Computed values

| crystal | system | functional | remark | ⁶⁷Zn quadrupole coupling constant (C_Q) [MHz] |
|---|---|---|---|---|
| amorphous Ga-Zn oxide (Ga:Zn = 1:5) | Zn atom (bonded to 4 O at 1.95 to 1.99 Å), defect-free, quenched sample 3 | LAK on r2SCAN geometries | such values missed their lab check; a learned potential made the glass | 7.5 |